Simulation summary

K3CoI5 in Pnma, element: Co
functional: PBEsol+U+V
mean U by linear response: 4.77 eV
mean V to the ligands by linear response: -0.22 eV
d share of the valence-band top by PBEsol+U+V: 2 %

Fe7Ti5O18 in P1, #1, element: Fe
functional: PBEsol+U+V
mean U by linear response: 6.99 eV
mean V to the ligands by linear response: 0.95 eV
d share of the valence-band top by PBEsol+U+V: 26 %